Simulation summary

According to r2SCAN on HSE06 geometries, the (Mg_Hf–Sc_Hf) defect complex in monoclinic HfO2 (space group P2_1/c) (charge 0, spin 1/2, about C1 symmetry, nucleus: O with 1 O at 1.33 Å, 1 Mg at 2.28 Å and 1 Hf at 2.31 Å, 1.33 Å from the atom with the most spin) (remark: in a test radical the isotropic part was over 25% off the all-electron value) has an isotropic hyperfine parameter a for ¹⁷O of -55.9 MHz and an anisotropic part b of the ¹⁷O hyperfine interaction (A∥ = a_iso + 2b) of -70.7 MHz. According to r2SCAN on HSE06 geometries, the (Ta_Zr–H_i) defect complex in monoclinic ZrO2 (charge +1, spin 1/2, about C1 symmetry, nucleus: O with 1 Ta at 2.15 Å and 3 Zr at 2.18 to 2.28 Å, 2.15 Å from the atom with the most spin) (remark: this charge is never the stable one; in a test radical the isotropic part was over 25% off the all-electron value) has an isotropic hyperfine parameter a for ¹⁷O of -3.88 MHz and an anisotropic part b of the ¹⁷O hyperfine interaction (A∥ = a_iso + 2b) of -3.08 MHz. According to DD-PBE0 on HSE06 geometries, the (C_Al–Mg_Al) defect complex in alpha-Al2O3 (charge +2, spin 1, about C1 symmetry, nucleus: O with 3 Al at 1.79 to 1.87 Å, 2.55 Å from the atom with the most spin) has an isotropic hyperfine parameter a for ¹⁷O of -7.06 MHz, an anisotropic part b of the ¹⁷O hyperfine interaction (A∥ = a_iso + 2b) of -3.63 MHz, a ¹⁷O quadrupolar coupling constant CQ of 3.73 MHz and a site spin magnetisation (Voronoi-cell integration) of 0.045 electrons.